First-principles data

With r2SCAN+rVV10, we obtain for a Cl atom (no bond to the surface; accepting 3 H bonds from N) of reacted HCl (split into Cl (with no bond to the surface) and H (on N)) on AlN(0001), with NH2 on three in four of the top Al atoms and NH3 on the rest (coverage 1.00 per nm²) (remark: the slab has an unscreened polarization field; other products may be lower) a minimum H···A hydrogen-bond distance with this atom as acceptor A and N as donor of 2.00 Å and a Δz above the uppermost heavy atom of the adsorbate-free surface of 2.4 Å.
With r2SCAN+rVV10, we obtain for a Cl atom (no bond to the surface; accepting 3 H bonds from N) of reacted HCl (split into Cl (with no bond to the surface) and H (on N)) on amorphous Si$_3$N$_4$ (NH$_2$: 4.3 nm⁻², NH: 4.3 nm⁻²) (coverage 0.86 × 10¹⁴ cm⁻²) (remark: one small patch, and a learned potential made the glass; the surface is metastable, as it has a lower form; other products may be lower) a minimum H···A hydrogen-bond distance with this atom as acceptor A and N as donor of 2.10 Å and a Δz above the uppermost heavy atom of the adsorbate-free surface of 0.6 Å.